DFT results

gaseous VI⁻, quartet, anion of: vanadium monoiodide | ωB97X-D3(BJ) (remark: a ground state's spin is unsure) | net Hirshfeld charge on the V atom: -0.52 e | net Hirshfeld charge on the I atom: -0.48 e | V Hirshfeld spin population: 2.96 | I Hirshfeld spin population: 0.04
gaseous V(OMe)2⁻, triplet, anion of: dimethoxovanadium | ωB97X-D3(BJ) | net Hirshfeld charge on the V atom: -0.22 e | Hirshfeld charge on each methoxy ligand: -0.39 e | V Hirshfeld spin population: 2.11 | net Hirshfeld spin per methoxy fragment: -0.06
gaseous V(SH)⁺, quartet, cation of: (sulfanyl)vanadium | ωB97X-D3(BJ) | net Hirshfeld charge on the V atom: 0.95 e | Hirshfeld charge of the sulfanyl group: 0.05 e | V Hirshfeld spin population: 3.07 | Hirshfeld spin population on the sulfanyl ligand: -0.07
gaseous VH3⁺, quartet, rearranged, cation of: vanadium trihydride | ωB97X-D3(BJ) | net Hirshfeld charge on the V atom: 0.91 e | least positive Hirshfeld charge at a single H center: -0.10 e | maximum Hirshfeld partial charge among the H atoms: 0.11 e | V Hirshfeld spin population: 2.97 | minimum Hirshfeld spin population on any H atom: -0.02 | maximum Hirshfeld spin population on a single H atom: 0.03
gaseous VMe4⁻, triplet, anion of: tetramethylvanadium | ωB97X-D3(BJ) | net Hirshfeld charge on the V atom: 0.31 e | stockholder (Hirshfeld) charge on each methyl ligand: -0.33 e | V Hirshfeld spin population: 1.91 | Hirshfeld spin on each CH₃ ligand: 0.03
gaseous VCl3I⁺, singlet, cation of: trichloroiodovanadium | ωB97X-D3(BJ) | net Hirshfeld charge on the V atom: 0.36 e | Hirshfeld charge q(Cl) per atom: 0.11 e | net Hirshfeld charge on the I atom: 0.32 e
gaseous V(NEtMe)3⁺, doublet, rearranged, cation of: tris(ethylmethylamido)vanadium | ωB97X-D3(BJ) | net Hirshfeld charge on the V atom: 0.47 e | V Hirshfeld spin population: 1.12
gaseous VH4⁻, triplet, anion of: vanadium tetrahydride | ωB97X-D3(BJ) | net Hirshfeld charge on the V atom: -0.04 e | Hirshfeld charge q(H) per atom: -0.24 e | V Hirshfeld spin population: 2.02 | Hirshfeld atomic spin population of each H: -0.01